LaF3(0001) slab, ligand transfer F* + Al(C2H5)3 → C2H5* + AlF(C2H5)2, which hands C2H5 to a top La atom (originally bonded to 9 F), 1.33 nm² cell | transition-state theory on HSE06-D3(BJ)//r²SCAN+rVV10 (remark: r2SCAN+rVV10 missed its lab check on barriers; a higher saddle may lie on the way; a lower path may exist; the products lie above the transition state) | log10 of the first-order rate constant in s⁻¹ for reaction of the adsorbed reactant at 150 °C: -6.8 | log10 of the first-order rate constant in s⁻¹ for reaction of the adsorbed reactant at 250 °C: -3.1 | log10 of the first-order rate constant in s⁻¹ for reaction of the adsorbed reactant at 350 °C: -0.6